First-principles data

Os3LuB2 in No. 191, -0.8% biaxial strain in the (10-10) plane / PET-MAD-S 1.6 (machine-learned potential) / ΔE vs. the undeformed cell 1.747 meV/atom / average in-plane stress (tensile positive) -2.620 GPa
Au4Ru in No. 166, +1.5% biaxial strain in the (0001) plane / PBE (remark: doubtful) / ΔE vs. the undeformed cell 4.981 meV/atom